Simulation summary

We ran r2SCAN on Nd3MoCr2B12 in C2/m, no. 12 and found that its volumetric mass density is 6.53 g/cm³, its energy above the convex hull of competing phases is 13 meV per atom and its D(E_F) is 0.06 per eV per atom.
When the (102) surface of Pt6Si5 in P21/m is calculated with r2SCAN, the work function φ is 4.95 eV.
We ran r2SCAN+rVV10 on KAlSnSb2 in P3m1, no. 156 and found that its volume per atom is 33.6 Å^3/atom.
When BaWRe2N6 in Amm2, no. 38 is calculated with phonons alone in r2SCAN, at 300 K, the mean free path of conduction electrons at 300 K with the r2SCAN meta-GGA is 2.0 nm.
When NaLiBeF4(112) surface in Pnma, no. 62 is calculated with r2SCAN, the surface energy per unit area is 0.54 J/m^2.
We ran PBEsol on LaIr2CdBi2 in P-4m2, no. 115 and found that its ΔE_f is -0.20 eV atom⁻¹.
We ran r2SCAN on pyrite-type SiN2 and found that its ΔE_f is -0.63 eV atom⁻¹.
When TlBaLaSi3O9 in Cc, no. 9 is calculated with r2SCAN, the net magnetization is 0.00 Bohr magnetons per atom.
We ran r2SCAN on Fe5CoB2 in Amm2 and found that its bulk modulus is 211 GPa.
When BaZn2(AsO4)2 in R-3, no. 148 is calculated with r2SCAN, the ΔE_f is -1.88 eV atom⁻¹.
When Y2Zr2O7 in P-1 is calculated with r2SCAN, of the electrons alone, at long wavelengths, the refractive index anisotropy (Δn) is 0.070 and the optical refractive index is 2.063.
When KYHf3CN4(11-20) surface in R3m, no. 160 is calculated with r2SCAN, the valence band maximum below the vacuum level is 2.82 eV.